Computed values

* diffusion of Mn along the Σ9 (221)[1-10] symmetric tilt grain boundary of fcc Cu: GGA-PBEsol (remark: the same calculation in r2SCAN missed its lab check; may depend on the cell's width) activation energy in the easiest direction minus the bulk value -0.93 eV, difference between grain-boundary and bulk activation energies plus segregation energy (lowest-barrier direction) -0.97 eV
* O diffusion along the Σ13 (431)[-111] symmetric tilt grain boundary in bcc Mo: r2SCAN meta-GGA (remark: this method missed its lab check; the saddle lies below the minimum in this method, so it's no true barrier) activation energy in the easiest direction minus the bulk value 0.85 eV, difference between grain-boundary and bulk activation energies plus segregation energy (lowest-barrier direction) -1.44 eV
* diffusion of Ge along the Σ9 (221)[1-10] symmetric tilt grain boundary of fcc Au: GGA-PBEsol (remark: the same calculation in r2SCAN missed its lab check; may depend on the cell's width) activation energy in the easiest direction minus the bulk value -0.33 eV, difference between grain-boundary and bulk activation energies plus segregation energy (lowest-barrier direction) -0.72 eV
* Ru self-diffusion along the (20-21)[1-210] symmetric tilt grain boundary in hcp Ru: r2SCAN meta-GGA (remark: this method missed its lab check; may depend on the cell's width) activation energy in the easiest direction minus the bulk value -2.30 eV